Q: What does DFT-r2SCAN give for S substituting for Si at the coincidence interface of Pnma NiSi(010) with Ta-terminated WC-type TaN(0001) (substituting for Si 0.7 Å from the interface plane, one solute atom per 1.42 nm², matched at 5:19 surface cells, rotated by 7.4°, TaN strained by 3.5% and -3%) (remark: not checked against measurements; an idealized interface, with no sites tried inside the TaN; the solute relaxes over 1 Å off that site)?
A: The segregation energy relative to a substitutional site in bulk NiSi (negative = favorable segregation) is -0.53 eV.

Task: estimate the RPBE//r²SCAN+rVV10 result for the reaction Mg* + Ga(CH3)3(g) → [1 Ga in Mg's place, with 1 CH3 adsorbed]* + Mg(CH3)2(g) at a top Mg atom (originally bonded to 5 O) on MgO (100) surface, no adsorbates (cell area 1.41 nm²) (remark: not checked against measurements).
Answer: energy of reaction for the conversion 2.85 eV

Task: estimate the ωB97M-V//ωB97X-D3(BJ) result for the Rh(CO) + PH₃⁺ product channel in the gas-phase dissociation of Rh(CO)(PH₃)⁺ (remark: not checked against measurements; a ground state's spin is unsure).
Answer: reaction energy for dissociation at 0 K 4.10 eV

Q: What does rev-vdW-DF2 give for splitting of chemisorbed SiI₄ into adsorbed SiI₃ and an iodine adatom on Si-terminated CoSi₂(111) (remark: this method missed its lab check)?
A: The activation barrier relative to the adsorbed reactant is 0.17 eV and the apparent activation energy relative to the gas-phase reactant is -0.56 eV.

Q: What does B2GP-PLYP-D3(BJ)//ωB97X-D3(BJ) give for gaseous ScCl2 (name: scandium dichloride) (remark: not checked against measurements; not a one-electron transition, so may not be a spectrum's first strong band)?
A: The vertical electron affinity (VEA) is 1.62 eV and the anion vertical electron detachment energy (VEDE) is 1.62 eV.

Task: estimate the rev-vdW-DF2//r²SCAN+rVV10 result for the reaction SiH3CH3(g) → SiH2CH3* + H* (dissociative adsorption) at the two atoms of one dimer (bare Ge and bare Ge) on otherwise Cl-saturated Ge(001)(2×1) (surface supercell of 2.56 nm²) (remark: not checked against measurements).
Answer: binding energy before reaction (negative if bound) -0.82 eV and overall reaction energy, from the separated reactants to the product -1.40 eV

Task: estimate the r²SCAN-D4/SMD//B3LYP-D4 result for the aqueous cleavage of the Si-O bond of Si(OH)3-OAs(OH)2 (a cluster model of arsenic-doped oxide) by H3PO4 (3 further explicit waters, etchant at 1 mol/L, associative path) (remark: this method missed its lab check).
Answer: ΔG‡ at 25 °C (maximum rise in G from the reactants or any prior minimum) 57.5 kJ/mol and log10 k (Eyring, per bond, k in s⁻¹, 25 °C, 1 M etchant) 2.7

Q: What does rev-vdW-DF2//r²SCAN+rVV10 give for the reaction [C2H3O2]* + Mo(NMe2)4 → NMe2* + [C2H3O2]Mo(NMe2)3* (Mo(NMe2)4 = tetrakis(dimethylamido)molybdenum) at a full inhibitor layer of acetic acid (bound by AcOH → C2H3O2* + ½ H2; 7.4 per nm²), less one molecule per cell, on bare tungsten(110) (supercell area of 1.48 nm²) (remark: not checked against measurements; a structure isn't fully relaxed; from a constrained structure, not a true saddle)?
A: The transition-state energy referenced to the reactants at infinite separation is 6.30 eV and the activation barrier relative to the adsorbed state is 6.68 eV.

Q: What does HSE06 on r²SCAN+rVV10 geometries give for an M-phase (P21/c) ZrO₂ (010) film with 6 layers of metal ions and vacuum on both sides (O adatoms bound as peroxide, 2 per 27 Å² on each surface) (remark: this method missed its lab check; the k-mesh can miss a band edge)?
A: The IP (bulk VBM, average of both sides) is 9.00 eV.

Q: What does optB88-vdW//rev-vdW-DF2 give for the reaction Ni(tmeda)Cl2* + Al(CH3)2* → Ni(tmeda)Cl* + Al(CH3)2Cl* on Al/Ni-terminated NiAl(110) (tmeda: tetramethylethylenediamine) (remark: the same calculation in rev-vdW-DF2 missed its lab check; only an estimate, as no saddle converged; further bonds break past the saddle; the top lies below the separated reactants or products)?
A: The transition-state energy relative to the separately adsorbed reactants is -0.03 eV.

Task: estimate the HSE06 on r²SCAN geometries result for an O atom (bonded to 4 In; 2.46 Å from the defect) at an O vacancy holding one H (charge -1; as H on metal; the missing O was bonded to 3 In and 1 Zn; nearest metals Zn at 1.8 Å, In at 1.8 Å, In at 2.2 Å, Zn at 2.9 Å and In at 3.2 Å) in amorphous indium-zinc oxide (2:1 In:Zn) (remark: such values missed their lab check; a learned potential made the glass; it may ionize in a larger cell; metals trap two of the electrons, and in HSE06 such forms are almost never as stable as charge +1).
Answer: ¹⁷O C_Q 2.84 MHz

Task: estimate the DFT-r2SCAN result for Liᵢ in alpha-quartz O₂Si (P3₂21) (charge state +1).
Answer: q_Bader(O) averaged over 4 atoms 2.0 Å from the defect center -1.63 e, q_Bader(Si) averaged over 2 atoms 2.6 Å from the defect center 3.23 e, q_Bader(Si) averaged over 2 atoms 2.9 Å from the defect center 3.23 e, q_Bader(O) averaged over 2 atoms 3.0 Å from the defect center -1.62 e, q_Bader(Si) averaged over 2 atoms 3.2 Å from the defect center 3.23 e and q_Bader(O) averaged over 3 atoms 3.4 Å from the defect center -1.62 e